Computed values

Calculations on gaseous TeMe(NEt2)⁺ (doublet, cation of: (diethylamido)(methyl)tellurium) with ωB97X-D3(BJ) (remark: the ion is at best metastable) yield a Hirshfeld charge of the tellurium atom of 0.52 e, a net Hirshfeld charge on the Me ligand of 0.11 e, a Hirshfeld partial charge on the diethylamino group of 0.37 e, a Hirshfeld Nα − Nβ for the Te atom of 0.47, a Hirshfeld spin on the Me ligand of 0.03 and a diethylamido ligand spin population (Hirshfeld) of 0.50.